Calculated properties

When HgKF3 (R3c, No. 161) is calculated with optB86b-vdW, the formation energy per atom is -2.06 eV/atom.
We ran GGA-PBEsol on BeZrB (P63/mmc, No. 194) and found that its ξ_0 (clean limit) is 764 nm, its λ⟨ω²⟩ is 898 meV², its λ_L (clean limit) is 47 nm and its logarithmic average phonon frequency ω_log is 36.7 meV.
When InCd3 (Pm-3m, No. 221) is calculated with r2SCAN+rVV10, the formation energy per atom is 0.03 eV/atom.
We ran HSE on LiBeBN2 (Cm) and found that its theoretical E_gap is 4.28 eV.